Simulation summary

TiAs (Fm-3m), on the lattice of ZrAs by DFT (PBEsol) -> bulk elastic modulus 60 GPa
Zr₂Rb₂O₅ (P4/mmm) by SevenNet-l3i5 (machine-learned potential) -> bulk elastic modulus 87 GPa
WTiCN (P3) by PET-OMat-S (machine-learned potential) -> bulk elastic modulus 253 GPa
Tl₂BrI (P4/mmm) by DFT (PBE) -> bulk elastic modulus 18 GPa
Ga₃InP₄ (Cm) by GFN1-xTB (tight binding) -> bulk elastic modulus 71 GPa
Ti₂LaKO₆ (Amm2) by MACE-MPA-0+D3(BJ) (machine-learned potential) (remark: doubtful: the cell is unstable against strain in DFT) -> bulk elastic modulus 189 GPa
CdPbS₂ (R-3m) by PET-MAD-S 1.6 (machine-learned potential) -> bulk elastic modulus 66 GPa
alpha-cristobalite-like carbon dioxide by DFT-LDA -> bulk elastic modulus 145 GPa [measured: CO2 (I, Pa-3): bulk modulus 6.1 GPa]
Ni₃Co₂Cu₃ (P-4m2) by EAM (force field) -> bulk elastic modulus 159 GPa
Ir₂NbWO₈ (Pmmm) by MACE-MPA-0 (machine-learned potential) -> bulk elastic modulus 223 GPa
Ru₂SrBaO₆ (P4/mmm) by SevenNet-l3i5 (machine-learned potential) -> bulk elastic modulus 161 GPa
magnesium (Fm-3m) by SevenNet-l3i5 (machine-learned potential) -> bulk elastic modulus 36 GPa [measured: Mg (P63/mmc): bulk modulus 35.4 GPa (300 K)]